Calculations on a sheet of GaSe with DFT-PBEsol yield an ionization potential of 5.85 eV.
Calculations on a freestanding sheet of tungsten ditelluride (WTe<sub>2</sub>) with DFT-PBEsol yield an ionization potential of 4.75 eV.
With DFT-PBE, we obtain for a freestanding sheet of InSbSeTe<sub>2</sub> (remark: doubtful) an ionization potential of 5.43 eV.
Calculations on a sheet of Sc2BiSbSe4Te2 (-1% biaxial strain in its plane) with WC (remark: doubtful) yield an ionization potential of 4.32 eV.
Calculations on a freestanding sheet of molybdenum ditelluride (MoTe<sub>2</sub>) with rVV10 yield an ionization potential of 5.02 eV.
Calculations on a sheet of GeC (+1.6% uniaxial strain along a shortest lattice vector) with revPBE+D3(BJ) yield an ionization potential of 4.74 eV.
Calculations on a sheet of Bi4SeTe5 with DFT-PBE (remark: doubtful: the k-points may have missed a band edge, or a crossing of bands) yield an ionization potential of 5.37 eV.
With WC, we obtain for a freestanding sheet of ordered Sn<sub>0.5</sub>Ge<sub>0.5</sub>O an ionization potential of 5.33 eV.
With DFT-PBEsol, we obtain for a freestanding sheet of CdNi<sub>2</sub>Br<sub>6</sub> (+1% uniaxial strain in its plane, at right angles to a shortest lattice vector) an ionization potential of 6.03 eV.
With DFT-PBEsol, we obtain for a sheet of HfSe2 (+0.8% uniaxial strain in its plane, at right angles to a shortest lattice vector) an ionization potential of 5.47 eV.
Calculations on a freestanding sheet of molybdenum disulfide (MoS<sub>2</sub>) (-0.8% biaxial strain in its plane) with HSE06@PBE yield an ionization potential of 6.01 eV.
Calculations on a freestanding sheet of CrPSe<sub>4</sub> (+1.5% biaxial strain in its plane) with DFT-HSE06 yield an ionization potential of 6.07 eV.